RPA@PBEsol//r²SCAN+rVV10 gives SiH4 on AlN(0001) terminated by a 3:1 mix of NH2 and NH3 on the top Al atoms (undissociated, 1.00 molecules/nm²) (remark: not checked against measurements; the slab has an unscreened polarization field) an Ead (negative values indicate attraction to the surface) of -0.14 eV. HSE06+rVV10 on r²SCAN+rVV10 geometries predicts that single Zn atom on freestanding 1H-MoS2 monolayer with two adjacent S column vacancies (four S atoms missing) (remark: not checked against measurements) has an activation energy for penetration of the sheet from the site where it lands of 1.81 eV. hybrid DFT (HSE06) gives C on O's site next to a vacancy of O in HfZrO4 in Pc (an ordered alloy, in its lowest form at each charge) (remark: not checked against measurements) a ΔE^f (q = 0, hydrostatic, ΔV/V0 = -1.5%) of 74 meV, a ΔE^f (q = 0, hydrostatic, ΔV/V0 = +1.5%) of -74 meV, a ΔE_form (-2% biaxial strain, (001) plane, q = 0) of -59 meV, a ΔE_form (+2% biaxial strain, (001) plane, q = 0) of 2 meV, a change in defect formation energy at -1% strain under uniaxial stress along [100], charge state 0 of -98 meV and a change in defect formation energy at +1% strain under uniaxial stress along [100], charge state 0 of 88 meV. ωB97M-V//r²SCAN+rVV10 predicts that HF adsorbed on H-terminated Si(111), with one H on each top Si atom (undissociated, 0.87 molecules/nm²) (remark: not checked against measurements) has an Ead (negative values indicate attraction to the surface) of -0.11 eV. PBE0-D3(BJ)//ωB97X-D3(BJ) gives gaseous TiCp(OMe) (name: (cyclopentadienyl)(methoxo)titanium) (remark: the singlet is spin-contaminated, so the true gap is probably about twice this) a ΔE(triplet → singlet) excluding zero-point energy of 0.32 eV. HSE06 ΔSCF predicts that an N atom (bonded to 1 H at 1.01 Å and 2 Si at 1.71 to 1.75 Å; 5.1 Å from the defect's centre; 2.9 Å into the amorphous Si3N4 from the interface) at an N vacancy (charge -1; 5.8 Å into the amorphous Si3N4 from the interface) in a stack of Si3N4 with an overlayer of SiO2 (remark: atoms' shifts narrowly missed their lab check; one small model of the interface) has a nitrogen 1s binding energy minus its average over the interior of the amorphous Si3N4 lacking the defect of 0.22 eV. r²SCAN ΔSCF on r²SCAN+rVV10 geometries gives a surface Ru atom (bonded to 6 Al and 4 Ru, and to C and O of the adsorbate; 0.1 Å above the adsorbate-free surface's top heavy atom; one of 3 alike) beside intact adsorbed tricarbonyl(2,3-dimethylbutadiene)ruthenium on bare RuAl(110) (coverage 1.00 per nm²) (remark: its lab check passed, but had no case like this; at best metastable, as a reacted form is lower) a ΔBE(Ru 3d5/2) vs. the substrate peak of 0.27 eV, an initial-state term of ΔEB(Ru 3d5/2) relative to the substrate line of 0.33 eV and a final-state contribution to the Ru 3d5/2 core-level shift relative to the substrate peak of -0.06 eV. transition-state theory on ωB97M(2)//PBE0-D3(BJ) predicts that the gas-phase reaction HfCl3(NEtMe) → HfHCl3 + MeN=CHMe (remark: not checked against measurements; the saddle lies below the separated products) has a log10 of the HPL rate constant k∞ in s⁻¹ at 200 °C of -6.9, a log10 of the HPL rate constant k∞ in s⁻¹ at 300 °C of -3.3 and a log10 of the HPL rate constant k∞ in s⁻¹ at 400 °C of -0.9. r²SCAN+rVV10 predicts that a B atom (in BCl2; bonded to 2 Cl, and to O of the surface) of reacted BCl3 (split into BCl2 (on O) and Cl (on Al)) on amorphous Al2O3 with 7.2 F per nm² (coverage 0.90 per nm²) (remark: one small patch, and a learned potential made the glass; the surface is metastable, as it has a lower form; other products may be lower) has a shortest B–Cl bond length of 1.75 Å, a maximum bond distance r_max(B–Cl) of 1.84 Å, a boron–oxygen bond distance to the surface of 1.31 Å and a vertical position with respect to the top non-H surface atom prior to adsorption of 0.7 Å. HSE06 (partly with r²SCAN force constants) + T-matrix and Boltzmann transport predicts that Na substituting for Si in 3C-SiC (neutral defect with 3 unpaired electrons, concentration 1 × 10²⁰ cm⁻³) (remark: the same calculation in r2SCAN missed its lab check; leaves out scattering by the defect's spin or reorientation; the change in the bonds probably reaches beyond the atoms calculated; from a small supercell, whose images affect the defect strongly) has an average defect scattering rate of 2 THz phonons from the force-constant difference alone of 0.59 ns⁻¹, an average defect scattering rate of 3 THz phonons from the force-constant difference alone of 4.3 ns⁻¹, an average defect scattering rate of 4 THz phonons from the force-constant difference alone of 44 ns⁻¹, an average defect scattering rate of 6 THz phonons from the force-constant difference alone of 100 ns⁻¹, an average defect scattering rate of 8 THz phonons from the force-constant difference alone of 120 ns⁻¹ and an average defect scattering rate of 12 THz phonons from the force-constant difference alone of 120 ns⁻¹. PBEsol ΔSCF on r²SCAN+rVV10 geometries predicts that a surface Co atom (bonded to 2 H and 9 Co; 0.1 Å above the adsorbate-free surface's top heavy atom) beside reacted Si2H6 (split into H4Si2 (on Co) and 2 × H (on Co)) on clean Co(0001) (adsorbate coverage of 1.19 per nm²) (remark: its lab check passed, but had no case like this; other products may be lower; about the mean of a spin-split line) has a ΔBE(Co 2p3/2) vs. the substrate peak of -0.17 eV. RPBE gives O at the coincidence interface of Ru(0001) with β-Si3N4(0001) (one solute atom per 1.58 nm², matched at 25:3 surface cells, rotated by 30°, Si3N4 strained by 2.6% and 2.6%) (remark: the same calculation in r2SCAN missed its lab check; an idealized interface, with no sites tried inside the Si3N4; includes a transfer of charge that parted faces wouldn't have) a Rice-Wang ΔW_sep per solute, solute retained on the cleaved Si3N4 surface (< 0 embrittling) of 1.02 eV. RPBE//rev-vdW-DF2 predicts that Hf(ads) on HfN(100), mixed Hf–N termination (simulation cell of 1.03 nm² in the surface plane) (remark: not checked against measurements; lies above a mixture of thinner and denser layers in rev-vdW-DF2; the program warned about an electronic state) has an adlayer formation energy per adsorbate at 10.7/nm², with bulk Hf as the reference state of 0.27 eV. transition-state theory on rev-vdW-DF2//r²SCAN+rVV10 predicts that the reaction benzaldehyde → C7H5O* + H* (by C-H scission) on clean Ru(0001) (surface cell area 1.01 nm², p = 10 Pa) (remark: this method missed its lab check on sticking probabilities; assumes that the H is carried off) has a lg(r_net / s⁻¹) per site, competing pathways excluded, T = 150 °C of 4.4, a lg(r_net / s⁻¹) per site, competing pathways excluded, T = 250 °C of 4.3, a lg(r_net / s⁻¹) per site, competing pathways excluded, T = 350 °C of 4.3 and a lg(r_net / s⁻¹) per site, competing pathways excluded, T = 450 °C of 4.3. transition-state theory on rev-vdW-DF2//r²SCAN+rVV10 gives the reaction O-SiH2(NHtBu)* + NH3 → O-SiH2(NH2)* + tBuNH2 (co-reactant's ligand exchange; following O-H* + SiH2(NHtBu)2 → O-SiH2(NHtBu)* + tBuNH2; the grafted Si is bonded to one O of the surface) on α-cristobalite SiO2(101) with 4.9 single silanols per nm² (1.63 nm² cell) (remark: r2SCAN+rVV10 missed its lab check on barriers; a higher saddle may lie on the way; a lower path may exist; the products lie above the transition state) a log10 of the rate constant in s⁻¹ from the adsorbed state at 300 °C of 4.2 and a log10 of the rate constant in s⁻¹ from the adsorbed state at 400 °C of 5.3. r²SCAN with half a core hole gives an O atom (neighbours In at 2.16 Å (which has 6 O), In at 2.16 Å (6 O), In at 2.22 Å (5 O), In at 2.32 Å (4 O); 3.7 Å from the defect) at an O vacancy (charge 0; the missing O was bonded to 4 In; nearest metals In at 1.7 Å, In at 2.1 Å, In at 2.5 Å, In at 2.6 Å and Ga at 3.8 Å) in non-crystalline In-Ga oxide of metal composition In:Ga = 1:1 (broadened by 1 eV, energy scale aligned to the experimental peak of ZnO) (remark: not checked against measurements; a learned potential made the glass; includes a lasting rearrangement of the glass) an O K-edge σ_abs at peak 1 of 3 of 1.13 Mb, an O K-edge XANES peak height (absolute cross section, 2nd of 3 peaks) of 1.03 Mb and a σ_abs at the 3rd of 3 O K-edge peaks of 0.61 Mb. TASK on r²SCAN+rVV10 geometries predicts that the short-circuited Ru(0001)/Pca2_1-Hf0.5Zr0.5O2(111)/Ru(0001) heterostructure (6 cation planes thick, ordered alloy, hcp Ru strained to fit the film, abrupt single-domain model, polarization counted from cubic fluorite, with 1/2 O removed for each outermost cation at its top interface, at the bottom electrode) (remark: the same calculation in r2SCAN+rVV10 missed its lab check; includes any change in the interface's bonding) has an electron barrier with polarization pointing away from the electrode minus that with it pointing toward the electrode of -0.27 eV. r²SCAN-D4//ωB97X-D3(BJ) gives the gas-phase dissociative ionization e⁻ + BH2Ph → BH2 + Ph⁺ + 2 e⁻ (remark: not checked against measurements) a thermochemical threshold Eth(0 K) of 13.05 eV. ωB97X-D3(BJ) predicts that gaseous MoH2Cl2 (name: dichlorodihydridomolybdenum) has a q_Hirshfeld(Mo) of 0.56 e, a Hirshfeld (stockholder) charge of each H atom of -0.11 e, a Hirshfeld (stockholder) charge of each Cl atom of -0.17 e, a spin population (Hirshfeld) of the molybdenum atom of 1.76, a Hirshfeld spin population per H atom of 0.01 and a Hirshfeld spin population per Cl atom of 0.11. LAK + Boltzmann transport with a constant mean free path gives LuPtGe in Pnma (r2SCAN structure, axes b < a < c) (remark: not checked against measurements) a transverse orbital magnetoresistance Δρ/ρ at Bλ = 100 T nm (averaged over three axes) of 2.2 %, a transverse orbital magnetoresistance Δρ/ρ at Bλ = 1000 T nm (averaged over three axes) of 46 %, a longitudinal orbital magnetoresistance Δρ/ρ at Bℓ = 100 T nm, averaged over three axes of 1.4 % and a longitudinal orbital magnetoresistance Δρ/ρ at Bℓ = 1000 T nm, averaged over three axes of 24 %. harmonic transition-state theory on rev-vdW-DF2 predicts that the reaction BH2N(C(CH3)(NCH3))(CH3)* → Me-amd* + BH2* on Ir(111) (Me-amd: N,N'-dimethylacetamidinate) (remark: this method missed its lab check on barriers; only an estimate, as no saddle converged; further bonds break past the saddle) has a base-10 logarithm of the per-site reverse rate constant in s⁻¹ at 300 °C and unit coverages of 7.0 and a log10 of the reactive sticking coefficient at 300 °C of 0.0. CCSD(T)//ωB97X-D3(BJ) predicts that the gas-phase dissociation ZnMe(OEt) → Zn(OEt) + CH3 (remark: not checked against measurements) has a bond dissociation energy D_0 of 3.29 eV. RPBE on r²SCAN geometries predicts that Au-site Se at the energy barrier top for 1/6[11-2] shear on (111) in Au in Fm-3m (remark: not checked against measurements) has a segregation energy at the site closest to the fault plane (negative = bound) of -0.094 eV. optB88-vdW//rev-vdW-DF2 predicts that Cp ligand loss from Al(N(CH3)2)2(Cp)* to give Al(N(CH3)2)2* and adsorbed Cp on the Al/Sc-terminated (111) surface of Al3Sc (remark: this method puts whole depositions too far uphill) has a reaction energy for separately adsorbed reactants and products of -0.78 eV. r²SCAN+rVV10 predicts that tetragonal P42/nmc Hf0.5Zr0.5O2 co-doped with Gd on 3.12% of cation sites and F on 1.56% of anion sites (relaxed lattice parameters and positions (zero stress), one Zr16Hf15GdO63F SQS, no configurational averaging) (remark: not checked against measurements) has a shortest edge length of the pseudo-cubic unit cell of 5.077 Å, an intermediate axis length of the pseudocubic unit cell of 5.080 Å and a longest pseudocubic lattice parameter of 5.200 Å. r²SCAN with semicore states predicts that an O atom (bonded to 3 In and 1 Zn at 1.99 to 2.20 Å) in amorphous In-Ga-Zn oxide (In:Ga:Zn = 3:1:2) (defect-free, quenched sample 1) (remark: such values missed their lab check; a learned potential made the glass) has a nuclear quadrupole coupling constant C_Q of ¹⁷O of -1.84 MHz. rev-vdW-DF2 predicts that the reaction CH3CHCHC(CH3)O* → CH3CCHC(CH3)O* + H* on Al/Rh-terminated RhAl(110) has a C-H bond length in the transition state (breaking bond) of 1.73 Å, a magnitude of the imaginary frequency at the transition state in the rigid-slab approximation of 744 1/cm, a q_ads(TS), net Bader charge of -0.91 e and a zero-point energy correction to the forward activation energy of -0.16 eV. DFT (r2SCAN) gives a Zn atom (bonded to 5 O; 2.60 Å from the defect) at interstitial H (charge +1; as a hydroxyl; nearest metals Zn at 2.5 Å, Zn at 2.6 Å, In at 2.7 Å, Zn at 2.9 Å and Zn at 3.0 Å) in a-InGaZnO4 cooled at a rate of 3 × 10¹² K/s (remark: not checked against measurements; a learned potential made the glass; without the cell's charged background, about 0.2 eV higher per unit of positive charge; with the core hole its sign may differ) an initial-state ΔBE(Zn 1s) vs. the Zn mean in the defect-free film of 0.10 eV and a Zn 1s binding energy shift in the initial-state approximation, relative to the same atom without the defect of 0.19 eV. HSE06 + Boltzmann transport with a constant relaxation time gives YPdZn in P-62m (r2SCAN structure) (remark: the same calculation in r2SCAN missed its lab check on Hall coefficients for a constant mean free path; a component's sign depends on the scattering that is assumed; so anisotropic that a polycrystal's value can lie far from the mean) an initial slope dρ_H/dB of the ordinary Hall resistivity for B ∥ a at 295 K (negative if electron-like) of -1.66 ×10⁻¹⁰ m³/C, an ordinary part of the weak-field Hall coefficient at 295 K for H//c (RH < 0 if electron-like) of -7.85 ×10⁻¹⁰ m³/C and a low-field ordinary Hall constant at 295 K, averaged over field directions (positive if hole-like) of -3.72 ×10⁻¹⁰ m³/C. scalar-relativistic r²SCAN gives an isolated neutral S–Cd atom pair (pair potential normalized to the Coulomb repulsion of the bare nuclei, lowest electronic state obtained) (remark: not checked against measurements) a screening function φ(0.25 Å) of 0.185, a screening function φ(0.3 Å) of 0.148, a screening function φ(0.35 Å) of 0.120, a screening function φ(0.4 Å) of 0.0957, a screening function φ(0.45 Å) of 0.0774 and a screening function φ(0.5 Å) of 0.0635. DFT (LDA) gives a bilayer of MoSSe (S-Mo-Se from the bottom) on WSe2 in AbA BcB stacking (sites lettered from the bottom, anions in capitals, strained to a common lattice) (remark: not checked against measurements) a vdW gap d_vdW (atomic plane to atomic plane) of 2.911 Å, a ΔV (top vacuum − bottom vacuum) of 457.6 mV, an interlayer C-mode frequency (rigid-layer approximation) of 22.0 1/cm and a rigid-layer LBM frequency of 31.5 1/cm. DD-RSH-CAM gives Na on Y's site in cubic Y2O3 in Ia-3 (on the 8a site with 6 O neighbours at a mean 2.28 Å) (remark: this charge state isn't settled) a nearest-neighbour distance dNN of Na (neighbour: O), charge +4 of 2.13 Å, an off-center distance of the Na dopant, charge state +4 of 0.66 Å, a nearest-neighbour distance dNN of Na (neighbour: O), charge +3 of 2.19 Å, an off-center distance of the Na dopant, charge state +3 of 0.64 Å, a nearest-neighbour distance dNN of Na (neighbour: O), charge +2 of 2.27 Å and an off-center distance of the Na dopant, charge state +2 of 0.34 Å.